Crystal	Symmetry	Method	Result
Hf4SeS	Amm2	SG4	near-Fermi-level density of states (DOS, window half-width ≈ 0.4 eV) 0.457 states/eV per atom
ScCuAl2 intermetallic	C2/m	WC	near-Fermi-level density of states (DOS, window half-width ≈ 0.4 eV) 0.521 states/eV per atom
TaCo3 intermetallic	Fmmm	PBEsol+SOC	near-Fermi-level density of states (DOS, window half-width ≈ 0.4 eV) 1.224 states/eV per atom; maximum local spin moment 0.905 μ_B; largest magnitude of the atomic orbital moment μ_L 0.055 μ_B
TaRh2Al3 intermetallic	P4/mmm	optB88-vdW	near-Fermi-level density of states (DOS, window half-width ≈ 0.4 eV) 0.367 states/eV per atom